Calculated properties

According to HSE06 ΔSCF on r2SCAN+rVV10 geometries, an F atom (bonded to Si; F-Si 1.69 Å; one of 3 alike) of intact adsorbed SiF4 on amorphous Al2O3 with 7.2 OH per nm² (coverage 0.90 per nm²) (remark: its lab check passed, but had no case like this; one small patch, and a learned potential made the glass; the surface is metastable, as it has a lower form; a bond of the surface opens) has an E_B(F 1s) (adsorbate-free surface E_vac = 0, calibrated to one experimental line) of 691.07 eV.